Relaxed structures from a DFT study of Al on Cd's site at the Te core of the Frank partial of interstitial type in CdTe (F-43m)

They can include metastable forms and reference structures, such as a clean host or a free molecule. Learned potentials proposed many of the starting structures, and made any amorphous part.

The defect in the dipole's cell (AlCd311Te312, charge +1), relaxed in r2SCAN:
624
Lattice="24.1519 -24.6526 0.0031 23.9229 24.6526 -0.1369 0 0 18.5481" pbc="T T T"
Cd 41.672 2.279 -0.113
Te 33.541 3.315 -0.061
Cd 35.859 5.036 -0.058
Te 28.035 7.084 -0.079
Cd 22.586 8.013 -0.066
Cd 30.714 8.094 -0.105
Te 22.666 10.863 -0.088
Cd 25.361 11.786 -0.105
Cd 17.407 12.199 -0.066
Te 27.93 -15.616 -0.025
Cd 30.616 -14.756 -0.018
Te 14.681 -12.542 0.003
Te 30.627 -11.941 -0.021
Te 22.632 -11.827 -0.027
Cd 33.395 -11.332 -0.02
Cd 25.301 -10.851 -0.027
Te 33.354 -8.483 -0.02
Te 17.36 -8.43 -0.023
Cd 12.038 -8.224 0.012
Te 25.335 -8.01 -0.026
Cd 36.132 -7.934 -0.009
Cd 19.935 -7.179 -0.021
Cd 28.039 -7.106 -0.023
Te 12.174 -5.378 0.017
Te 36.083 -5.059 0.031
Te 19.959 -4.31 -0.019
Te 28.095 -4.257 -0.02
Cd 30.839 -3.425 -0.012
Cd 22.641 -3.311 -0.02
Te 22.61 -0.453 -0.033
Te 30.85 -0.54 0.016
Cd 17.084 0.391 0.038
Cd 33.58 0.352 -0.007
Cd 25.337 0.46 -0.019
Te 25.3 3.311 -0.04
Te 17.002 3.351 0.037
Cd 28.029 4.227 -0.045
Cd 19.751 4.265 -0.021
Te 19.856 7.142 -0.049
Te 11.851 8.556 0.032
Cd 14.687 8.791 -0.018
Te 14.628 11.656 -0.031
Cd 11.818 5.8 0.299
Cd 37.751 1.981 1.085
Cd 40.506 -1.369 2
Te 8.153 1.561 2.009
Te 43.128 -2.338 2.104
Cd 45.519 2.394 2.124
Cd 24.146 23.224 2.139
Te 40.24 -5.799 2.185
Cd 42.991 -5.143 2.165
Te 16.032 -4.752 2.249
Cd 7.89 -1.193 2.183
Al 13.522 -1.239 2.15
Te 40.367 1.414 2.198
Cd 5.42 2.392 2.173
Te 12.848 4.114 2.25
Te 37.403 4.513 2.24
Cd 39.965 5.759 2.15
Te 32.097 7.176 2.213
Cd 26.664 8.014 2.239
Cd 34.556 8.666 2.16
Te 26.721 10.864 2.214
Te 34.679 11.517 2.181
Cd 21.369 11.87 2.232
Cd 29.388 11.881 2.198
Te 21.406 14.705 2.203
Te 29.446 14.739 2.181
Cd 24.096 15.601 2.191
Cd 32.031 15.94 2.178
Cd 16.082 16.04 2.222
Te 24.104 18.434 2.163
Cd 26.752 19.411 2.165
Te 24.233 -23.259 2.264
Te 21.4 -19.444 2.289
Cd 24.022 -18.424 2.285
Te 16.009 -16.075 2.309
Te 31.927 -15.748 2.287
Te 23.963 -15.598 2.29
Cd 18.606 -14.911 2.296
Cd 26.618 -14.632 2.286
Te 34.683 -12.34 2.323
Te 18.65 -12.074 2.301
Cd 13.283 -11.784 2.327
Te 26.631 -11.803 2.293
Cd 21.263 -10.935 2.293
Cd 29.33 -10.927 2.295
Te 37.424 -9.035 2.303
Te 21.307 -8.084 2.296
Te 29.359 -8.093 2.297
Cd 15.953 -7.622 2.28
Cd 32.11 -7.355 2.295
Cd 23.98 -7.085 2.296
Te 8.207 -5.867 2.291
Cd 10.799 -4.687 2.347
Te 32.136 -4.489 2.307
Te 24.021 -4.233 2.294
Cd 18.578 -3.422 2.308
Cd 26.732 -3.315 2.301
Te 2.869 -2.406 2.303
Te 18.54 -0.525 2.304
Te 26.738 -0.461 2.301
Cd 29.469 0.434 2.331
Cd 21.247 0.482 2.291
Te 21.162 3.339 2.296
Te 29.431 3.298 2.276
Cd 23.907 4.231 2.283
Cd 32.133 4.273 2.253
Cd 15.626 4.624 2.275
Te 5.066 5.198 2.264
Cd 7.704 6.101 2.278
Te 23.955 7.08 2.255
Te 15.834 7.527 2.289
Cd 18.592 8.232 2.269
Te 18.638 11.086 2.253
Cd 13.337 12.756 2.289
Te 13.415 -8.937 2.355
Cd 34.92 -3.815 2.367
Te 34.886 -0.878 2.355
Cd 10.537 9.493 2.379
Te 10.994 -1.756 2.456
Cd 37.069 0.026 4.002
Te 39.057 -2.041 4.326
Cd 44.401 -1.415 4.432
Cd 11.783 5.509 4.448
Cd 25.539 -22.245 4.533
Cd 38.913 -4.824 4.503
Te 14.632 -1.136 4.461
Te 4.046 1.431 4.466
Te 44.31 1.393 4.45
Cd 41.655 2.278 4.549
Te 41.396 5.077 4.478
Te 35.958 7.903 4.478
Cd 30.716 8.096 4.532
Cd 38.488 9.255 4.492
Te 22.676 10.869 4.549
Te 30.752 10.972 4.517
Cd 25.37 11.796 4.533
Cd 33.286 12.301 4.502
Te 25.422 14.64 4.508
Te 17.368 15.006 4.542
Cd 28.083 15.629 4.501
Cd 20.113 15.709 4.52
Te 20.129 18.527 4.484
Te 28.101 18.474 4.475
Cd 22.81 19.414 4.483
Te 22.88 22.242 4.451
Te 25.316 -19.42 4.592
Cd 20.084 -18.525 4.613
Cd 27.947 -18.442 4.586
Te 20.007 -15.711 4.617
Te 27.926 -15.623 4.596
Cd 30.607 -14.756 4.585
Cd 22.635 -14.656 4.61
Te 14.693 -12.551 4.634
Te 30.626 -11.94 4.611
Te 22.631 -11.823 4.616
Cd 17.248 -11.261 4.617
Cd 33.385 -11.297 4.639
Cd 25.3 -10.849 4.614
Te 9.484 -9.503 4.641
Te 33.353 -8.458 4.622
Te 17.343 -8.407 4.612
Te 25.336 -8.008 4.617
Cd 36.136 -7.929 4.627
Cd 19.933 -7.194 4.616
Cd 28.041 -7.105 4.619
Cd 6.786 -5.103 4.598
Te 19.973 -4.325 4.611
Te 28.095 -4.256 4.623
Cd 14.651 -4.073 4.606
Cd 30.839 -3.428 4.626
Cd 22.65 -3.31 4.611
Te 6.892 -2.262 4.566
Cd 4.185 -1.387 4.59
Te 22.623 -0.453 4.613
Cd 33.577 0.353 4.634
Cd 17.217 0.508 4.598
Cd 25.348 0.461 4.621
Cd 9.031 2.356 4.559
Te 25.308 3.312 4.602
Te 33.541 3.316 4.576
Te 16.968 3.408 4.592
Cd 28.034 4.229 4.594
Cd 19.742 4.279 4.606
Cd 35.856 5.045 4.578
Te 8.983 5.158 4.6
Te 28.038 7.086 4.557
Te 19.862 7.153 4.591
Cd 22.594 8.019 4.576
Te 11.839 8.341 4.638
Cd 14.646 8.765 4.594
Te 14.596 11.624 4.608
Cd 17.377 12.176 4.567
Cd 12.011 -8.169 4.675
Te 36.086 -5.053 4.67
Te 30.848 -0.541 4.656
Te 12.087 -5.316 4.754
Te 11.782 1.773 4.977
Cd 11.665 -1.069 5.126
Cd 37.732 1.989 5.677
Cd 40.496 -1.37 6.644
Te 43.118 -2.339 6.748
Cd 45.586 2.386 6.746
Cd 24.17 23.242 6.746
Te 40.233 -5.8 6.821
Cd 42.984 -5.143 6.804
Te 7.704 1.404 6.804
Te 40.328 1.411 6.843
Cd 39.955 5.764 6.79
Cd 34.558 8.664 6.801
Te 34.683 11.513 6.817
Cd 29.386 11.876 6.837
Te 21.408 14.704 6.837
Te 29.437 14.732 6.823
Cd 24.1 15.601 6.825
Cd 32.014 15.943 6.824
Te 24.122 18.435 6.795
Cd 26.774 19.414 6.794
Te 24.312 -23.239 6.874
Te 21.409 -19.453 6.924
Te 29.214 -19.403 6.918
Cd 24.026 -18.427 6.907
Te 31.907 -15.706 6.916
Te 23.973 -15.601 6.923
Cd 18.599 -14.903 6.932
Cd 26.631 -14.641 6.921
Te 34.688 -12.38 6.935
Te 18.643 -12.066 6.939
Cd 13.29 -11.793 6.949
Te 26.633 -11.81 6.93
Cd 21.258 -10.931 6.936
Cd 29.332 -10.934 6.931
Te 37.42 -9.038 6.94
Te 21.301 -8.08 6.94
Te 29.362 -8.097 6.936
Cd 15.963 -7.604 6.945
Cd 32.111 -7.344 6.944
Cd 23.974 -7.08 6.934
Te 8.149 -5.873 6.947
Te 16.067 -4.738 6.927
Te 32.141 -4.48 6.947
Te 24.011 -4.229 6.938
Cd 18.598 -3.381 6.913
Cd 26.723 -3.315 6.941
Te 2.894 -2.399 6.884
Te 18.515 -0.496 6.922
Te 26.734 -0.461 6.947
Cd 21.221 0.483 6.921
Cd 5.085 2.443 6.87
Te 21.15 3.342 6.924
Te 29.432 3.297 6.915
Cd 23.895 4.228 6.916
Cd 32.134 4.272 6.891
Te 37.398 4.507 6.873
Cd 7.717 6.157 6.904
Te 23.958 7.079 6.893
Te 32.097 7.175 6.851
Te 15.813 7.516 6.926
Cd 26.665 8.012 6.876
Cd 18.589 8.232 6.91
Cd 10.534 9.434 6.929
Te 26.719 10.862 6.853
Te 18.633 11.084 6.887
Cd 21.368 11.868 6.866
Cd 13.333 12.756 6.931
Cd 16.078 16.039 6.858
Te 16.004 -16.07 6.951
Te 13.436 -8.949 6.967
Cd 34.926 -3.803 7.005
Cd 8.114 -1.395 6.963
Te 34.904 -0.864 6.992
Cd 29.465 0.433 6.971
Cd 15.906 4.574 7.001
Cd 10.663 -4.552 7.111
Te 12.982 4.761 7.113
Te 10.788 -1.78 7.591
Te 12.044 2.179 7.689
Cd 37.069 0.038 8.673
Te 14.537 -0.904 8.821
Cd 9.227 2.539 8.822
Te 39.049 -2.045 8.97
Cd 38.911 -4.829 9.144
Cd 44.423 -1.415 9.06
Te 44.327 1.394 9.058
Te 41.401 5.077 9.107
Te 35.962 7.899 9.117
Cd 38.484 9.269 9.134
Cd 33.289 12.305 9.136
Te 25.41 14.632 9.148
Cd 28.069 15.618 9.142
Te 20.14 18.539 9.117
Te 28.07 18.458 9.125
Cd 22.822 19.425 9.109
Te 22.907 22.253 9.066
Cd 25.468 -22.227 9.238
Te 25.298 -19.405 9.235
Cd 20.088 -18.52 9.241
Cd 27.93 -18.429 9.237
Te 20.006 -15.707 9.248
Te 27.93 -15.613 9.245
Cd 22.637 -14.66 9.241
Cd 25.302 -10.849 9.247
Cd 14.645 -3.752 9.169
Te 6.729 -2.296 9.249
Cd 4.065 -1.393 9.241
Te 3.952 1.425 9.219
Cd 41.673 2.28 9.159
Te 25.3 3.311 9.236
Te 33.541 3.315 9.214
Cd 28.028 4.227 9.23
Cd 35.859 5.038 9.216
Te 9.055 5.275 9.219
Te 19.861 7.145 9.225
Te 28.037 7.084 9.196
Cd 22.588 8.016 9.209
Cd 30.715 8.095 9.17
Te 22.669 10.866 9.187
Te 30.756 10.971 9.154
Te 14.632 11.662 9.243
Cd 25.364 11.789 9.171
Cd 17.411 12.203 9.209
Te 17.384 15.029 9.177
Cd 20.131 15.722 9.155
Cd 30.616 -14.755 9.252
Te 14.681 -12.537 9.278
Te 30.628 -11.94 9.252
Te 22.633 -11.825 9.251
Cd 17.244 -11.263 9.261
Cd 33.396 -11.331 9.256
Te 9.499 -9.504 9.268
Te 33.355 -8.481 9.254
Te 17.348 -8.409 9.264
Cd 12.045 -8.194 9.294
Te 25.334 -8.008 9.252
Cd 36.133 -7.933 9.266
Cd 19.926 -7.163 9.254
Cd 28.038 -7.106 9.252
Te 12.223 -5.359 9.321
Cd 6.753 -5.119 9.283
Te 36.084 -5.057 9.306
Te 19.943 -4.296 9.255
Te 28.093 -4.256 9.259
Cd 30.837 -3.425 9.264
Cd 22.627 -3.306 9.255
Te 30.848 -0.54 9.294
Te 22.598 -0.448 9.251
Cd 17.042 0.341 9.266
Cd 33.578 0.352 9.269
Cd 25.327 0.459 9.26
Te 17.013 3.34 9.309
Cd 19.747 4.267 9.254
Te 11.854 8.581 9.311
Cd 14.692 8.798 9.26
Cd 11.816 5.83 9.586
Cd 37.753 1.982 10.36
Cd 40.508 -1.368 11.272
Te 8.082 1.552 11.279
Cd 42.992 -5.141 11.439
Te 43.13 -2.337 11.375
Cd 13.651 -1.046 11.366
Cd 5.379 2.4 11.445
Cd 45.513 2.394 11.397
Cd 39.966 5.762 11.424
Cd 34.557 8.667 11.435
Te 24.1 18.434 11.437
Cd 26.748 19.411 11.44
Cd 24.134 23.226 11.408
Te 24.226 -23.257 11.535
Te 40.241 -5.798 11.459
Te 15.994 -4.684 11.512
Cd 8.055 -1.244 11.482
Te 40.369 1.415 11.471
Te 12.854 4.122 11.51
Cd 32.131 4.272 11.528
Te 37.404 4.515 11.513
Cd 15.64 4.613 11.546
Te 5.053 5.209 11.539
Te 23.954 7.079 11.529
Te 32.097 7.175 11.488
Cd 26.662 8.012 11.513
Cd 18.59 8.23 11.544
Te 26.721 10.862 11.489
Te 18.638 11.085 11.527
Te 34.683 11.517 11.455
Cd 21.369 11.869 11.507
Cd 29.388 11.879 11.472
Te 21.404 14.705 11.477
Te 29.448 14.735 11.456
Cd 24.094 15.601 11.465
Cd 32.032 15.94 11.453
Cd 16.083 16.041 11.496
Te 21.398 -19.444 11.563
Cd 24.018 -18.422 11.557
Te 16.011 -16.072 11.582
Te 31.923 -15.738 11.563
Te 23.965 -15.597 11.563
Cd 18.605 -14.902 11.571
Cd 26.62 -14.631 11.559
Te 34.684 -12.335 11.6
Te 18.647 -12.064 11.578
Cd 13.284 -11.774 11.601
Te 26.633 -11.803 11.567
Cd 21.26 -10.925 11.568
Cd 29.333 -10.928 11.569
Te 37.425 -9.034 11.578
Te 13.423 -8.93 11.629
Te 21.299 -8.074 11.572
Te 29.36 -8.094 11.571
Cd 15.933 -7.549 11.553
Cd 32.111 -7.355 11.57
Cd 23.973 -7.08 11.571
Te 8.219 -5.879 11.569
Cd 10.789 -4.622 11.628
Te 32.137 -4.489 11.581
Te 24.009 -4.228 11.571
Cd 34.92 -3.814 11.641
Cd 18.546 -3.392 11.579
Cd 26.722 -3.315 11.576
Te 2.852 -2.406 11.569
Te 34.887 -0.878 11.63
Te 18.491 -0.504 11.582
Te 26.727 -0.461 11.581
Cd 29.46 0.433 11.607
Cd 21.2 0.478 11.569
Te 21.158 3.338 11.57
Te 29.428 3.297 11.551
Cd 23.9 4.228 11.557
Cd 7.692 6.111 11.552
Te 15.835 7.523 11.562
Cd 13.338 12.757 11.564
Te 10.869 -1.78 11.723
Cd 10.533 9.498 11.662
Cd 37.07 0.025 13.277
Te 39.061 -2.04 13.6
Cd 44.395 -1.413 13.706
Te 4.018 1.439 13.745
Te 44.31 1.394 13.727
Cd 11.775 5.492 13.717
Te 28.099 18.471 13.746
Te 22.873 22.243 13.724
Cd 25.518 -22.239 13.81
Cd 38.914 -4.824 13.777
Te 6.836 -2.257 13.82
Cd 41.655 2.279 13.824
Cd 8.973 2.372 13.802
Te 33.541 3.316 13.849
Te 41.396 5.078 13.752
Te 28.036 7.083 13.831
Te 35.959 7.904 13.752
Cd 22.588 8.014 13.849
Cd 30.714 8.095 13.806
Cd 38.49 9.258 13.765
Te 22.673 10.865 13.824
Te 30.755 10.971 13.791
Cd 25.367 11.793 13.807
Cd 17.375 12.173 13.841
Cd 33.289 12.302 13.775
Te 25.419 14.637 13.781
Te 17.366 15.003 13.816
Cd 28.08 15.628 13.771
Cd 20.111 15.708 13.794
Te 20.125 18.526 13.758
Cd 22.806 19.415 13.757
Te 25.308 -19.415 13.867
Cd 20.083 -18.524 13.887
Cd 27.939 -18.436 13.861
Te 20.008 -15.711 13.887
Te 27.924 -15.618 13.873
Cd 30.606 -14.755 13.864
Cd 22.636 -14.655 13.883
Te 14.695 -12.548 13.906
Te 30.626 -11.938 13.887
Te 22.631 -11.821 13.887
Cd 33.386 -11.296 13.916
Cd 17.241 -11.236 13.887
Cd 25.302 -10.849 13.887
Te 9.497 -9.504 13.911
Te 33.354 -8.457 13.897
Te 17.327 -8.38 13.877
Cd 12.018 -8.146 13.944
Te 25.336 -8.008 13.888
Cd 36.137 -7.929 13.902
Cd 19.921 -7.175 13.89
Cd 28.041 -7.106 13.892
Cd 6.782 -5.089 13.857
Te 36.087 -5.053 13.944
Te 19.947 -4.307 13.887
Te 28.093 -4.257 13.894
Cd 14.669 -3.936 13.895
Cd 30.838 -3.428 13.899
Cd 22.628 -3.306 13.887
Cd 4.15 -1.379 13.861
Te 30.847 -0.542 13.928
Te 22.591 -0.449 13.893
Cd 17.086 0.434 13.895
Cd 33.576 0.353 13.907
Cd 25.321 0.457 13.897
Te 25.302 3.309 13.876
Te 16.963 3.379 13.862
Cd 28.029 4.226 13.868
Cd 19.724 4.266 13.875
Cd 35.857 5.046 13.851
Te 8.972 5.172 13.873
Te 19.858 7.144 13.864
Te 11.838 8.33 13.911
Cd 14.644 8.757 13.866
Te 14.594 11.619 13.882
Te 12.133 -5.304 14.011
Te 14.579 -1.078 13.957
Te 11.719 1.767 14.192
Cd 11.555 -1.088 14.34
Cd 37.733 1.989 14.95
Cd 40.497 -1.37 15.92
Te 43.119 -2.339 16.026
Cd 45.584 2.386 16.026
Cd 24.152 23.243 16.024
Te 40.232 -5.801 16.095
Cd 42.982 -5.144 16.079
Te 7.68 1.397 16.065
Te 40.329 1.411 16.118
Cd 5.068 2.448 16.142
Te 37.398 4.507 16.147
Cd 39.955 5.764 16.064
Te 32.096 7.175 16.125
Cd 26.662 8.009 16.149
Cd 34.557 8.663 16.075
Te 26.718 10.859 16.126
Te 34.683 11.512 16.092
Cd 21.363 11.863 16.139
Cd 29.384 11.875 16.108
Te 21.404 14.7 16.111
Te 29.437 14.731 16.093
Cd 24.096 15.598 16.097
Cd 32.015 15.944 16.081
Cd 16.077 16.037 16.132
Te 24.116 18.431 16.069
Cd 26.768 19.411 16.06
Te 24.31 -23.237 16.159
Te 21.407 -19.452 16.199
Te 29.21 -19.399 16.191
Cd 24.023 -18.426 16.186
Te 16.004 -16.07 16.224
Te 31.906 -15.706 16.194
Te 23.972 -15.6 16.198
Cd 18.599 -14.902 16.2
Cd 26.63 -14.641 16.199
Te 34.688 -12.386 16.21
Te 18.643 -12.065 16.2
Cd 13.29 -11.796 16.222
Te 26.633 -11.81 16.204
Cd 21.258 -10.93 16.206
Cd 29.331 -10.934 16.207
Te 13.437 -8.952 16.238
Te 37.418 -9.04 16.214
Te 21.3 -8.079 16.204
Te 29.362 -8.098 16.209
Cd 15.96 -7.598 16.223
Cd 32.111 -7.344 16.218
Cd 23.973 -7.081 16.204
Te 8.153 -5.873 16.205
Te 16.059 -4.729 16.219
Te 32.142 -4.48 16.22
Te 24.009 -4.23 16.204
Cd 18.59 -3.377 16.21
Cd 26.722 -3.317 16.212
Te 2.872 -2.402 16.159
Cd 8.095 -1.405 16.182
Te 18.472 -0.494 16.231
Te 26.731 -0.463 16.213
Cd 29.463 0.432 16.241
Cd 21.189 0.478 16.209
Te 21.141 3.338 16.197
Te 29.431 3.296 16.188
Cd 23.889 4.224 16.19
Cd 32.133 4.272 16.164
Cd 15.903 4.562 16.243
Cd 7.713 6.158 16.182
Te 23.954 7.075 16.166
Te 15.808 7.505 16.2
Cd 18.583 8.225 16.18
Cd 10.536 9.427 16.201
Te 18.629 11.077 16.161
Cd 13.332 12.753 16.204
Cd 10.664 -4.527 16.31
Cd 34.926 -3.803 16.278
Te 34.905 -0.865 16.264
Te 12.98 4.724 16.375
Te 10.76 -1.767 16.855
Te 12.035 2.13 16.899
Cd 37.07 0.036 17.945
Cd 9.248 2.522 18.042
Te 39.05 -2.046 18.244
Cd 44.422 -1.416 18.34
Te 44.327 1.393 18.337
Cd 38.91 -4.831 18.418
Te 14.499 -0.954 18.386
Te 41.401 5.076 18.382
Te 35.961 7.898 18.391
Cd 38.484 9.264 18.408
Te 30.752 10.97 18.427
Cd 33.284 12.301 18.409
Te 25.407 14.629 18.42
Cd 28.067 15.612 18.411
Cd 20.128 15.72 18.429
Te 20.139 18.536 18.391
Te 28.063 18.453 18.394
Cd 22.821 19.423 18.384
Te 22.906 22.251 18.35
Cd 25.479 -22.229 18.519
Te 25.3 -19.407 18.511
Cd 20.087 -18.521 18.517
Cd 27.933 -18.432 18.514
Te 20.005 -15.708 18.519
Cd 22.636 -14.661 18.516
Cd 17.248 -11.283 18.528
Te 9.486 -9.506 18.538
Cd 6.748 -5.144 18.534
Cd 14.628 -3.888 18.484
Te 6.718 -2.316 18.485
Cd 4.05 -1.396 18.506
Te 3.968 1.422 18.506
Te 9.055 5.251 18.489
Te 17.382 15.025 18.451
